First-principles data

[PET-MAD, on structures that it relaxed and DFT didn't] TaRu16Si15 (Fm-3m), (110) surface (remark: on the RuSi side of (110), with the saddle 0.39 eV below the gas): MLIP activation barrier Ea for H₂ dissociation from the gas phase at MLIP-optimized geometries = 0.00 eV